Calculated properties

At the DFT-PBEsol level, AlCo2Si2 (P-3m1, #164) shows a density of electronic states g(E) within roughly 0.2 eV on either side of the Fermi level of 0.305 states/eV per atom.

At the DFT-PBEsol level, a neutral O vacancy (3-fold site) in monoclinic HfO2 (P21/c) (24-atom cell) shows a calculated largest Eg near the Fermi energy of 2.707 eV and a calculated HOMO-LUMO energy gap ΔEHL of 0.920 eV. As measured, undoped HfO2 (monoclinic, P21/c) has a band gap of 5.7 eV.

According to PET-OMat-S (machine-learned potential), Pd2NiPt2 (Cm, #8) has an isotropic shear modulus μ (Hill approximation) of 55.86 GPa, a Young's modulus E in the Hill approximation of 152.8 GPa, a Γ-point frequency of the computational cell's topmost phonon branch of 205.1 1/cm, an excess enthalpy over a mechanical mixture of C2/m Pt2Ni3 and C2/m Pt2Pd3 of 20.07 meV atom⁻¹, a Poisson's ratio from the Hill-averaged bulk and shear moduli of 0.368 and a polycrystalline longitudinal sound velocity of 4.214 km s⁻¹.

At the DFT (LDA) level, the ordered HgS0.5Te0.5(11-20) surface (R3m, #160) (4.3 Å film) shows a calculated energy gap of 1.24 eV.

According to DFT-PBEsol, the (11-20) surface of AgCuI2 (P3m1) (4.3 Å film) has an electron affinity (EA) of 2.94 eV.

At the DFT-PBE level, Ga4TeSeS2 (Pm) shows an enthalpy of formation of -0.46 eV atom⁻¹.

At the optB88-vdW level, WNbS4 (Pmma, #51) shows a density of electronic states g(E) within roughly 0.4 eV on either side of the Fermi level of 0.509 states/eV per atom.

According to DFT-PBEsol, the NiPtCoMn(110) surface (Pmm2, #25) (8.5 Å film) has a work function of 5.01 eV.